DFT results

At the r2SCAN+rVV10 level, Ca3AlN3 (P21/c) shows a theoretical density of 3.11 g/cc, an energy relative to competing phases of -13 meV atom⁻¹ and a cohesive energy of 4.80 eV per atom. When it is measured, the density is 2.993 g/cm³ (monoclinic, single crystal, calculated from X-ray cell). According to r2SCAN meta-GGA, NiAlP (F-43m) has a theoretical density of 4.84 g/cc, a cohesive energy of 4.44 eV per atom and a D(E_F) of 0.158 per eV per atom. According to DFT (PBEsol), Y2Sc2HfN5 (R-3m) has a theoretical density of 6.94 g/cc, an energy relative to competing phases of 48 meV atom⁻¹ and a D(E_F) of 0.13 per eV per atom. At the r2SCAN+rVV10 level, Mo4SiTe8 (F-43m) shows a theoretical density of 7.40 g/cc, an energy relative to competing phases of 63 meV atom⁻¹ and a cohesive energy of 4.00 eV per atom. At the r2SCAN+rVV10 level, K2Pt7In2Sn6 (P-3m1) shows a theoretical density of 9.59 g/cc, an energy relative to competing phases of 65 meV atom⁻¹, a cohesive energy of 4.66 eV per atom and a D(E_F) of 0.42 per eV per atom. At the DFT (PBEsol) level, Ba3YIn2O4 (P21/m) shows a theoretical density of 5.94 g/cc, an energy relative to competing phases of 57 meV atom⁻¹ and a D(E_F) of 0.07 per eV per atom. At the r2SCAN+rVV10 level, Na2Y2BiTe2 (P-3m1) shows a theoretical density of 5.40 g/cc, a cohesive energy of 3.78 eV per atom and a D(E_F) of 0.304 per eV per atom. According to r2SCAN+rVV10, RbBiO3 (R-3) has a theoretical density of 6.28 g/cc, an energy relative to competing phases of -59 meV atom⁻¹ and a cohesive energy of 3.67 eV per atom.